crystal & system & functional & remark & binding energy (positive if bound) relative to interstitial F 4.8 Å into the 4H-SiC (Fermi level at the VBM of 4H-SiC) [eV] \\
\hline
a Si dangling bond (backed by three C) with added F near the interface of Al2O3 on 4H-SiC(0001) & 0.9 Å into the 4H-SiC from interface 1, the Si face, (0001), of 4H-SiC against Al2O3 & r²SCAN & one site in one model; the site was built around H, so may be tight; a lower structure may be missing; not checked against measurements & 5.47 \\